Calculated properties

r2SCAN ΔSCF run on amorphous InGaZnO4, In atom (with a share of the trapped electrons; neighbours O at 2.09, 2.18, 2.28 and 2.44 Å; nearest metal Zn at 2.54 Å; 4.86 Å from the defect) at an O vacancy holding one H (charge -1; as H on metal; the missing O was bonded to 1 Ga and 3 Zn; nearest metals Zn at 1.8 Å, Zn at 1.9 Å, Zn at 2.0 Å, Ga at 3.0 Å and In at 3.3 Å) (remark: not checked against measurements; a learned potential made the glass; it may ionize in a larger cell; metals trap two of the electrons, and in HSE06 such forms are almost never as stable as charge +1; without the cell's charged background, about 0.2 eV higher per unit of positive charge) finished: core-electron binding energy shift ΔCEBE of In 3d from the In mean in the defect-free film = -0.79 eV